First-principles data

Crystal	Space group	Case	Functional	Remark	Highest Γ-point phonon frequency [cm-1]
CsNbCl6	R-3	at 8 GPa	DFT-HSE06	without LO-TO splitting	404